First-principles data

Task: estimate the r2SCAN+rVV10 result for the reaction O-H* + B(NMe2)3 → O-B(NMe2)2* + HNMe2 (first ligand exchange) on (101) surface of α-cristobalite SiO$_2$ with 4.9 Q³ silanols per nm² (1.63 nm² supercell) (remark: so low a frequency is only rough).
Answer: saddle-point imaginary-mode frequency (lower bound) 98 cm⁻¹

Q: What does HSE06 on r2SCAN+rVV10 geometries give for HfO$_2$ (Pbcn, SG 60) with lanthanum at 6.25% of cation sites, charge neutrality being kept by oxygen vacancies at 1.56% of oxygen sites (polar-phase (111) in-plane lattice, ε$_∥$ = +1%, this phase in its lowest-energy epitaxial orientation, single quasirandom Hf$_{30}$La$_2$O$_{63}$ supercell) (remark: not checked against measurements)?
A: The energy referenced to the polar Pca21 film is 29.3 meV per formula unit.

Task: estimate the HSE06 result for a copper substitutional in diamond-cubic germanium (at the measured lattice, charge -2, spin 1/2, about Cs symmetry, nucleus: Ge with 4 Ge at 2.45 to 2.47 Å, 5.95 Å from the atom with the most spin, mean of 2 alike) (remark: probably depends on the cell's size; sensitive to the k-mesh; the isotropic part lacks core polarization).
Answer: isotropic ⁷³Ge hyperfine constant -12.4 MHz and b(⁷³Ge) (hyperfine tensor with A∥ = a + 2b) -2.28 MHz

Q: What does r2SCAN on HSE06 geometries give for Li on Ga's site next to a vacancy of O in beta-Ga2O3 (C2/m) (charge -1, spin 1/2, on the O site with 3 Ga at a mean 1.91 Å and the Ga site with 6 O at a mean 2.00 Å, about C1 symmetry, nucleus: O with 3 Ga at 1.85 to 1.94 Å, 1.85 Å from the atom with the most spin) (remark: this charge is never the stable one)?
A: The ¹⁷O C$_Q$ is 6.65 MHz and the spin density integrated over the atom's Voronoi cell is 0.061 electrons.